Calculated properties

Calculations on an O vacancy near the interface of amorphous ZrO2 on amorphous Al2O3 (2.0 Å into the amorphous Al2O3 from interface 2, at a site bonded to 3 Al + 1 Zr) with HISS (remark: one site in one model; a metastable level in HSE06; includes a wider rearrangement of the stack; not converged with the cell's size; the same calculation in HSE06 missed its lab check) yield a Fermi level above the amorphous ZrO2 VBM at which charge states +1 and 0 have equal formation energy of 3.91 eV.